Within LDA, an In2AlSb3(11-20) slab in No. 156 (film thickness 6.8 Å) (remark: doubtful: it includes the strain energy of another functional's geometry) is found to have a specific surface energy of 0.61 J/m2.
a ZrGeSi(1 1 0) slab in No. 22 (film thickness 4.4 Å) was studied in LDA, where its specific surface energy equals 1.74 J/m2.
a FeCoPt2(1 1 0) slab in No. 47 (film thickness 6.6 Å) was studied in EAM (force field), where its specific surface energy equals 2.45 J/m2.
an In4AlP2As3(11-20) slab in No. 160 (film thickness 8.5 Å) was studied in PBE, where its specific surface energy equals 0.46 J/m2.
Within PBEsol, the (001) surface of CoNi in Fd-3m (3.5 Å film) is found to have a specific surface energy of 2.77 J/m2.
Within PBEsol, the (11-20) surface of CdZnSe2 in P3m1 (4.1 Å film) is found to have a specific surface energy of 0.27 J/m2.
a phenacite-type trigermanium tetranitride(0001) slab (film thickness 6.2 Å) was studied in PBE, where its specific surface energy equals 1.86 J/m2.
The (110) surface of HgTe in F-43m (14.0 Å film) was studied in SevenNet-l3i5 (machine-learned potential), where its specific surface energy equals 0.08 J/m2.
a Hf3As2S3(10-10) slab in No. 189 (film thickness 12.3 Å) was studied in PBE (remark: doubtful: it includes the strain energy of another functional's geometry), where its specific surface energy equals 1.35 J/m2.
A (0 0 1)-oriented surface of paratellurite (tellurium(IV) oxide) (film thickness 9.3 Å) was studied in r2SCAN (remark: doubtful: it includes the strain energy of another functional's geometry), where its specific surface energy equals 0.53 J/m2.
a TaMoCo2(1 1 0) slab in No. 47 (film thickness 6.5 Å) was studied in r2SCAN (remark: doubtful: it includes the strain energy of another functional's geometry), where its specific surface energy equals 2.73 J/m2.
Within LDA, the (0001) surface of hcp Sc in P63/mmc (10.3 Å film) (remark: doubtful: it includes the strain energy of another functional's geometry) is found to have a specific surface energy of 1.41 J/m2.
Within PBE, the (110) surface of RhNiAl2 in P4/mmm (10.4 Å film) (remark: doubtful: it includes the strain energy of another functional's geometry) is found to have a specific surface energy of 1.56 J/m2.
Within PBEsol, a NiCuAl(11-20) slab in No. 156 (film thickness 4.0 Å) is found to have a specific surface energy of 1.83 J/m2.
Experiment gives SiO2 (quartz, P3121) a mean surface energy of 0.78 J/m² (powder). Within PBEsol, the (0001) surface of α-quartz SiO2 in P3221 (10.9 Å film) is found to have a specific surface energy of 2.40 J/m2.
Within PBE, the (001) surface of baddeleyite-type NbNO in P21/c (5.1 Å film) is found to have a specific surface energy of 1.10 J/m2.
Within PET-OMat-S (machine-learned potential), a TiCrC2(11-20) slab in No. 166 (film thickness 5.9 Å) is found to have a specific surface energy of 2.47 J/m2.
Within PBEsol, a TiMoN(1 0 0) slab in No. 119 (film thickness 6.3 Å) is found to have a specific surface energy of 2.14 J/m2.
Within SCAN, a zinc-blende boron monophosphide(1 1 0) slab (film thickness 4.8 Å) (remark: doubtful: it includes the strain energy of another functional's geometry) is found to have a specific surface energy of 2.19 J/m2.
a TaNbP2(1 0 0) slab in No. 44 (film thickness 9.9 Å) was studied in PBEsol, where its specific surface energy equals 3.02 J/m2.
an IrCoSi2(0 0 1) slab in No. 4 (film thickness 9.3 Å) was studied in PBE, where its specific surface energy equals 1.49 J/m2.
a zinc-blende aluminium arsenide(1 1 0) slab (film thickness 10.0 Å) was studied in PBE, where its specific surface energy equals 0.71 J/m2.
an Au2Cu(0001) slab in No. 164 (film thickness 13.4 Å) was studied in PET-MAD-S 1.6 (machine-learned potential), where its specific surface energy equals 0.68 J/m2.
Within PET-OMAD-S (machine-learned potential), a Hf2N2S(11-20) slab in No. 194 (film thickness 5.4 Å) is found to have a specific surface energy of 1.61 J/m2.
a Cs2Au2Br3Cl3(1 1 0) slab in No. 42 (film thickness 12.0 Å) was studied in PET-OMAD-S (machine-learned potential), where its specific surface energy equals 0.08 J/m2.
a HfRh3(1 1 1) slab in No. 221 (film thickness 4.5 Å) was studied in AM05 (remark: doubtful: it includes the strain energy of another functional's geometry), where its specific surface energy equals 2.47 J/m2.
In the lab, Pd (fcc, Fm-3m) shows a mean surface energy of 2.1 J/m². Within PBE, a face-centered cubic palladium(1 1 1) slab (film thickness 9.0 Å) is found to have a specific surface energy of 1.33 J/m2.
a LaMnSi(1 0 0) slab in No. 129 (film thickness 10.0 Å) was studied in AM05 (remark: doubtful: it includes the strain energy of another functional's geometry), where its specific surface energy equals 1.45 J/m2.
The (11-20) surface of alpha-AgGaO2 in R-3m (6.0 Å film) was studied in LDA (remark: doubtful: it includes the strain energy of another functional's geometry), where its specific surface energy equals 1.20 J/m2.
A (0 0 1)-oriented surface of HfTe2 (hafnium(IV) telluride) in No. 227 (film thickness 8.4 Å) was studied in CHGNet 0.3.0 (machine-learned potential), where its specific surface energy equals 0.12 J/m2.
an InGaBi2(0 0 1) slab in No. 115 (film thickness 9.5 Å) was studied in PBEsol (remark: doubtful: it includes the strain energy of another functional's geometry), where its specific surface energy equals 0.32 J/m2.
Within PET-OMat-S (machine-learned potential), a SrPdPtAs2(1 1 0) slab in No. 129 (film thickness 6.6 Å) is found to have a specific surface energy of 0.65 J/m2.